DFT results

HSE06 hybrid DFT predicts that C on B's site next to a vacancy of B in BN in F-43m (charge -1, spin 1/2, about Cs symmetry, nucleus: N with 4 B at 1.56 to 1.59 Å, 2.44 Å from the atom with the most spin, mean of 2 alike) has a smallest-magnitude principal value of the ¹⁴N hyperfine tensor of 5.51 MHz, a principal component of A(¹⁴N) with the second-largest magnitude of 5.58 MHz, a largest-magnitude principal value of the ¹⁴N hyperfine tensor of 13.3 MHz and a core-polarization contribution to the ¹⁴N isotropic hyperfine coupling constant of -2.33 MHz.
HSE06 hybrid DFT gives the (Ga_Al–Ge_Al) defect complex in wurtzite aluminium nitride (charge 0, spin 1/2, about Cs symmetry, nucleus: N with 4 Al at 1.88 to 1.89 Å, 4.8 Å from the atom with the most spin) (remark: this charge is never the stable one; rough, as it's sensitive to the k-mesh) a smallest-magnitude principal value of the ¹⁴N hyperfine tensor of 8.38 MHz, a principal component of A(¹⁴N) with the second-largest magnitude of 8.41 MHz, a largest-magnitude principal value of the ¹⁴N hyperfine tensor of 9.35 MHz and a core-polarization contribution to the ¹⁴N isotropic hyperfine coupling constant of -0.10 MHz.
HSE06 hybrid DFT predicts that Nb_Ga in wurtzite gallium mononitride (charge 0, spin 1, about C3v symmetry, nucleus: N with 4 Ga at 1.94 to 1.95 Å, 4.44 Å from the atom with the most spin, mean of 6 alike) has a smallest-magnitude principal value of the ¹⁴N hyperfine tensor of 0.64 MHz, a principal component of A(¹⁴N) with the second-largest magnitude of 0.69 MHz, a largest-magnitude principal value of the ¹⁴N hyperfine tensor of 0.95 MHz and a core-polarization contribution to the ¹⁴N isotropic hyperfine coupling constant of -0.04 MHz.